DFT results

SCAN+rVV10 run on BiAs2Te3 in P-3m1, under +2.4% shear between [1-100] and [0001] finished: E_strain = 1.966 meV atom⁻¹, τ = 0.989 GPa
MACE-MPA-0 (machine-learned potential) run on LuCuO2 in R-3m, -2.4% [1-100] uniaxial strain, lateral dimensions fixed finished: E_strain = 5.287 meV atom⁻¹, uniaxial tensile stress (negative in compression) = -4.860 GPa
AM05 run on chalcopyrite silver thioaluminate in I-42d, +1% (100) biaxial strain finished: E_strain = 0.850 meV atom⁻¹, mean in-plane stress (negative in compression) = 0.686 GPa
PBEsol run on AuAgS4 in P2/c, +2% (001) biaxial strain finished: E_strain = 3.512 meV atom⁻¹, mean in-plane stress (negative in compression) = 1.452 GPa
MACE-MPA-0 (machine-learned potential) run on FePdS2 in P-6m2, uniaxial strain ∥ [0001]: -1% finished: E_strain = 1.200 meV atom⁻¹, uniaxial tensile stress (negative in compression) = -2.533 GPa
PET-OMAD-S+D3(BJ) (machine-learned potential) run on Sr3V2O8 in C2, +0.8% biaxial strain in the (001) plane finished: E_strain = 0.735 meV atom⁻¹, mean in-plane stress (negative in compression) = 1.085 GPa
PBEsol run on Ca2SrAl2As4 in C2/m, under +4.5% shear between [001] and [010] finished: E_strain = 2.576 meV atom⁻¹, τ = 0.777 GPa
PBEsol run on ordered Cd0.5Zn0.5S in P-4m2, +1.6% (110) biaxial strain finished: E_strain = 2.143 meV atom⁻¹, mean in-plane stress (negative in compression) = 1.052 GPa
SevenNet-0 (machine-learned potential) run on Ga4Al2PSb5 in P3m1, +2.25% [1-100] uniaxial strain, lateral dimensions fixed finished: E_strain = 3.116 meV atom⁻¹, uniaxial tensile stress (negative in compression) = 1.530 GPa
CHGNet 0.3.0+D3(BJ) (machine-learned potential) run on Bi2Se2Te in R3m, +3% (0001) biaxial strain (remark: doubtful: it relaxed to a cell whose proportions differ from the given one's by over 8%) finished: E_strain = 2.375 meV atom⁻¹, mean in-plane stress (negative in compression) = 0.393 GPa
EAM (force field) run on C14 TaCo2 in P6_3/mmc, +3.6% (10-10) biaxial strain finished: E_strain = 27.87 meV atom⁻¹, mean in-plane stress (negative in compression) = 9.038 GPa
rVV10 run on RhC6N6H3 in P-31m, (0001)-plane biaxial strain: +2.4%, cell clamped out of plane finished: E_strain = 4.062 meV atom⁻¹, mean in-plane stress (negative in compression) = 1.968 GPa